DFT results

Formula	Space group	Case	Theory	Remark	Result
cubic CaCr4S8Zn	F-43m	-	PBE	-	E_f -0.87 eV/atom
rhombohedral MoRe	R-3m	(10-10) face, thickness t = 4.0 Å	PBEsol	doubtful: it includes the strain energy of another functional's geometry	E_surf 3.40 J m⁻²
trigonal AsCd2Cl	P3m1	Cu_{Cd} (3-fold site), 5.56% Cu-doped, at a (0001) biaxial strain of -1.2% (ordered structure's axes)	HSE06	-	total spin magnetic moment of the cell 2.995 Bohr magnetons; maximum spin magnetic moment on a single atom 0.202 Bohr magnetons
rhombohedral ordered Mg0.5Zn0.5HfO3	R3	-	r²SCAN	doubtful	mean nearest-neighbor separation 2.020 Å
monoclinic LaO8Ta2Y	C2	neutral H_{i}, 24-atom simulation cell, with respect to the elemental phases	LDA	-	ΔE_f 1.49 eV
InGaN2	P3m1	neutral N vacancy (next to 1 Ga and 3 In), 36-atom cell, from the pure elements	PBE+D3(BJ)	doubtful: it includes the strain energy of another functional's geometry	ΔE_f 1.32 eV
cubic ordered Mg0.75Zn0.25O	Pm-3m	-	r²SCAN	-	volume 9.4 Å³/atom
orthorhombic Br3CuRb	Pbcn	(010) face, thickness t = 12.2 Å	PBEsol	not the ground state	E_surf 0.09 J m⁻²
hexagonal NW	P63mc	(10-10) face, thickness t = 5.1 Å	PBE	-	E_surf 1.03 J m⁻²
orthorhombic CuNi2Sn	Ama2	(100) face, thickness t = 8.5 Å	r2SCAN+rVV10	doubtful: it includes the strain energy of another functional's geometry	E_surf 1.58 J m⁻²
rhombohedral GaO6Sc3	R-3	Zr_{Sc} (site 1 of 2), 1 out of 12	r2SCAN+rVV10	-	computed largest energy gap near the Fermi level 4.733 eV; computed gap between the highest occupied and lowest unoccupied levels 0.000 eV
monoclinic ordered Sn0.5Ge0.5S1.5Se0.5	C2/m	Br_{S} (next to 1 Ge and 2 Sn), 1 out of 12	LDA	-	substitutional energy -0.80 eV
L10-ordered GaMn	-	(110) face, thickness t = 3.8 Å	r²SCAN	-	work function 4.35 eV
rhombohedral AlBiLaO6Sc	R3	-	PBEsol	-	volume 12.0 Å³/atom
monoclinic O4WZn	C2/c	ultrathin sheet, 2-layer	HSE06@PBE	-	electron affinity 3.67 eV
monoclinic AlAsGa2P2	Cm	(010) face, thickness t = 7.8 Å	HSE06	-	electron affinity 3.91 eV